Compound	Symmetry	Case	Method	Remark	Result
Sr-substituted ZnO in the zinc blende structure, with a Sr cation site fraction of 4.17%	-	zero pressure, one Zn46Sr2O48 SQS	r2SCAN+rVV10	not checked against measurements	total energy relative to the wurtzite structure 20.1 meV per formula unit
an isolated pair of neutral Au and Pb atoms	-	lowest electronic state found, classical scattering by the repulsive part of the potential, by centre-of-mass energy	scalar-relativistic Hartree-Fock	not checked against measurements	diffusion cross-section Q⁽¹⁾ at E = 100 eV 6.28 Å²; diffusion cross-section Q⁽¹⁾ at E = 300 eV 4.19 Å²; diffusion cross-section Q⁽¹⁾ at E = 1000 eV 2.46 Å²; diffusion cross-section Q⁽¹⁾ at E = 3000 eV 1.41 Å²
loss of the CH3NC(CH3)NCH2 ligand from Ru(CH3NC(CH3)NCH2)* to the Ru(10-11) surface, leaving Ru*	-	-	harmonic transition-state theory on RPBE//rev-vdW-DF2	an earlier saddle may be higher	log10 of the rate constant of the forward reaction in s⁻¹ at 200 °C 3.9; log10 of the rate constant of the forward reaction in s⁻¹ at 300 °C 5.3; log10 of the rate constant of the forward reaction in s⁻¹ at 400 °C 6.3; common logarithm of the rate constant of the back reaction in s⁻¹ per site, at 300 °C and unit coverages 2.8
bare Pt(111)	-	reaction Hf(NMe2)4 → Hf(NMe2)3* + NMe2* (Hf(NMe2)4 = tetrakis(dimethylamido)hafnium) at a full inhibitor layer of 3-hexyne (bound by hexyne → C6H9* + ½ H2; 3.0 per nm²), less one molecule per cell,, 1.67 nm² cell	r2SCAN+rVV10	an unconfirmed saddle	reacting Hf-N distance at the transition state 2.89 angstrom; reacting Hf-Pt distance at the transition state 2.73 angstrom; reacting N-Pt distance at the transition state 2.48 angstrom
dimerized Si0.5Ge0.5(100) (2×1) precovered with one H per dimer atom and loaded with an additional 2.4 HF per nm²	-	recoil ejection of GeH2 from the surface, kick along the outward normal to the group GeH2 as a whole, which has 1 Ge-Si and 1 Ge-Ge bonds to the surface and whose Ge lies 2.98 Å below the highest atom, 1.22 nm² cell at 0 K	r²SCAN	-	bond length d_Ge–Si to the substrate before the impulse 2.39 angstrom; length of its Ge-Ge bond to the surface (before the kick) 2.43 Å; mean Ge-H bond length within the group (before the kick) 1.54 Å; Q_Bader(group) before recoil -0.11 e
ZrO2/SiO2 on Si(001)	-	Si atom (bonded to 2 O at 1.62 to 1.65 Å and 2 Si at 2.38 to 2.40 Å; 0.3 Å into the Si from the Si/SiO2 interface at the channel's lower face) in a stack	HSE	one small model of the interface	ground-state intrinsic atomic orbital charge q_IAO of Si 1.08 e
free-standing (011) slab of polar orthorhombic (Pca21) HfO2 with 8 cation layers	-	polar axis along c, 3 H2O adsorbed on each surface and 1 H⁺ transferred from the positive to the negative surface per 37 Å² cell	r2SCAN+rVV10	not checked against measurements	surface formation energy (mean of both faces, relative to the crystal and free H2O at 0 K) -0.09 J/m²; E_rel w.r.t. monoclinic P21/c bulk and H2O(g) at 0 K 17.7 meV per cation; energy of the parent bulk crystal relative to the bulk monoclinic (P21/c) phase 44.8 meV per cation
gas-phase dissociative ionization e⁻ + Rh(C4H6) → Rh + 1,3-C4H6⁺ + 2 e⁻	-	ligand: butadiene	PBE0-D3(BJ)//ωB97X-D3(BJ)	not checked against measurements; a ground state's spin is unsure; an atom's spin-orbit lowering may be too small	0 K thermochemical limit for the reaction 10.72 eV
wurtzite GaN with Be on 18.8% of the cation sites and compensating vacancies on 6.25% of the N sites	-	stress-free, one quasi-random Ga39Be9N45 cell	DFT-LDA	not checked against measurements	lattice constant a 3.115 angstrom; c lattice parameter 5.064 angstrom
amorphous SiC:H dielectric whose H atomic fraction is 42% (represented by Si40C44H60)	-	reaction Si-Si + H2O → Si-OH + H-Si of one molecule with one Si-Si bond, at one 2.39 Å bond picked for a low transition state, with the attacked Si bonded to 2 C and 2 Si, and the leaving Si to 1 H, 2 C and 1 Si at angles of 98°, 116° and 116° to the bond	r2SCAN+rVV10	barely checked against measurements; the glass is a bond-switching model; probably about 0.2 eV too low, to judge by coupled cluster on molecules	E(TS) − E(free molecule) − E(empty glass) 1.31 eV; E_act with respect to the molecule's most favorable state next to the bond 1.50 eV
amorphous phase of In-Ga-Zn-O with 3:1:1 cation stoichiometry	-	In atom (bonded to 5 O at 2.06 to 2.32 Å), undefected host, quenched structure no. 1	r2SCAN with semicore states	such values missed their lab check, which had only other elements; a learned potential made the glass; the sign means little, as η is near 1	C_Q(¹¹⁵In) -240 MHz
reaction OsBr(g) + e⁻ → Os⁺(g) + Br⁻(g) + e⁻	-	-	B2GP-PLYP-D3(BJ)//ωB97X-D3(BJ)	not checked against measurements; includes a large, rough spin-orbit shift	0 K thermochemical limit for the reaction 8.18 eV
layered hexagonal ZnO alloyed with Li and Sc (25% and 25% of the cation sublattice, respectively), flat layers imposed	-	zero pressure, one Zn24Li12Sc12O48 SQS	HSE06 on r2SCAN+rVV10 geometries	not checked against measurements	highest occupied level relative to that of the wurtzite phase, aligned at the anions 0.21 eV; CBM offset from the wurtzite phase with alignment at the anions 0.06 eV
indium arsenide (InAs)	#216	intrinsic stacking fault (ISF) on (111), 2% biaxial tensile strain in the plane	PBEsol on r2SCAN geometries	not checked against measurements	fault energy per unit area 38.8 mJ/m²
gaseous MeNHNH2	-	name: methylhydrazine	binary-encounter-Bethe (BEB) theory on Hartree-Fock orbitals with an ωB97M-V threshold	-	total electron ionization (EI) cross-section maximum 7.77 Å²
clean (110) facet of W	-	reaction Hf(NMe2)4 → C8H23HfN4* + H* (by C-H scission; Hf(NMe2)4 = tetrakis(dimethylamido)hafnium) at a full inhibitor layer of (dimethylamino)trimethylsilane (bound by SiMe3(NMe2) → SiC5H14N* + ½ H2; 2.0 per nm²), 1.48 nm² surface unit cell, gas-phase pressure of 10 Pa	transition-state theory on optB88-vdW//r2SCAN+rVV10	not checked against measurements; an unconfirmed saddle; assumes that the H is carried off; the inhibitors move aside, over an unknown barrier; with estimated vibrations	log10 of net reaction events per site per second at 150 °C, disregarding competing reactions -6.9; log10 of net reaction events per site per second at 250 °C, disregarding competing reactions -6.9; log10 of net reaction events per site per second at 350 °C, disregarding competing reactions -6.8
clean GaAs(001) β2(2×4)	-	reaction AsH3(g) → AsH2* + H* (dissociative adsorption; AsH2 goes to the Ga atom and H to the As atom) at a threefold atom at the trench's edge and the dimer atom that it bears (bare Ga and bare As), surface supercell of 2.55 nm²	transition-state theory on HSE06-D3(BJ)//r2SCAN+rVV10	r2SCAN+rVV10 missed its lab check on barriers	log₁₀ of the rate of crossing the barrier from the gas, per free site, in s⁻¹, at p = 1 Torr and T = 400 °C 0.5; log₁₀ of the rate of crossing the barrier from the gas, per free site, in s⁻¹, at p = 1 Torr and T = 550 °C 0.9; log₁₀ of the rate of crossing the barrier from the gas, per free site, in s⁻¹, at p = 1 Torr and T = 700 °C 1.2; log10 of the rate coefficient in s⁻¹ for crossing the barrier out of the adsorbed state at 400 °C 4.5; log10 of the rate coefficient in s⁻¹ for crossing the barrier out of the adsorbed state at 550 °C 5.9; log10 of the rate coefficient in s⁻¹ for crossing the barrier out of the adsorbed state at 700 °C 6.9
3C-silicon carbide	-	Zn replacing C, q = +1, S = 3/2, without phonon–carrier scattering, n_def = 1×10²⁰ cm⁻³	PBEsol (partly with r2SCAN force constants) + T-matrix and Boltzmann transport	the same calculation in r2SCAN missed its lab check on dopants that give free carriers; the defect's scattering is probably a little low; leaves out scattering by the defect's spin or reorientation; may not be converged in the phonon mesh; from a small supercell, whose images affect the defect strongly	relative lowering of the 300 K lattice thermal conductivity 60 %; defect contribution to the thermal resistivity at 300 K 3.2 m K/kW
gaseous GeCl3Br⁺	-	doublet, cation of: bromotrichlorogermane	ωB97X-D3(BJ)	-	shortest distance from the central germanium atom to a ligand chlorine atom 2.057 angstrom; center-to-ligand d_max(Ge–Cl) 2.142 angstrom; d(Ge–Br) 2.367 angstrom; minimum bond angle θ(Br–Ge–Cl) 78 deg; widest Br–Ge–Cl angle 112 deg; smallest Cl–Ge–Cl bond angle 115 deg
low-density a-InGaZnO4 model with ρ = 5.24 g·cm⁻³	-	O atom (bonded to 1 In, 1 Ga and 2 Zn; 2.87 Å from the defect) at an O vacancy (charge +2; the missing O was bonded to 1 In, 1 Ga and 2 Zn; nearest metals In at 2.3 Å, Zn at 2.4 Å, Zn at 2.5 Å, Ga at 2.8 Å and Zn at 3.4 Å)	LAK on r2SCAN geometries	such values missed their lab check; a learned potential made the glass	NQCC C_Q for ¹⁷O 3.10 MHz
zinc blende Al0.67Sc0.33N in which O replaces 6.25% of the anions and 2.08% of the cation sites are vacant for charge compensation	-	zero pressure, one Al31Sc16N45O3 SQS	r2SCAN+rVV10	not checked against measurements	lattice constant a 4.528 angstrom
self-trapped holes (a peroxide at charge +2) in amorphous In-Ga-Zn oxide (In:Ga:Zn = 2:1:1)	-	on atoms within a few Å of an O site at the top of the valence band, originally bonded to Ga at 1.88 Å, Zn at 1.88 Å, Zn at 1.91 Å	HSE	a learned potential made the glass; not checked against measurements, and a related check on crystals missed; one site in one model	(0/2+) defect level below the bottom of the conduction band 1.58 eV; (0/2+) defect level above the top of the valence band 0.76 eV
Ta3N5 in the amorphous state	-	reaction Ta-N + H2O → Ta-OH + H-N of one molecule with one Ta-N bond, attack on Ta bonded to 7 N, cleaving one typical 2.17 Å bond to N that links 3 Ta, at 98° and 100° to that bond	rev-vdW-DF2 on r2SCAN+rVV10 geometries	the same calculation in r2SCAN+rVV10 missed its lab check on reaction energies; a learned potential made the glass; other bonds change too; the search is unsure in glasses with a metal; the molecule falls apart with no barrier; the attacked bond doesn't fully break	energy of reaction from the separated gas molecule and glass, negative when energetically favored -1.02 eV
iridium (Ir)	#225	freestanding 0.39-nm-thick (100)-oriented thin film, thickness 2 ML, temperature 300 K, current direction [001]	r²SCAN	not checked against measurements; the relaxation wasn't fully converged; magnetic here, unlike the bulk, perhaps spuriously; functionals differ widely on its moments	width-normalised Sharvin conductance G_Sh/W 10.7 G₀/nm; ballistic conductance per unit cross-sectional area 2.15 ×10¹⁵ S/m²; ballistic conductance per unit area normalised by its bulk value 1.06; conductivity ratio σ/σ_bulk assuming equal, constant relaxation times 0.752; majority-spin ballistic conductance fraction G_maj/(G_maj + G_min) 41 %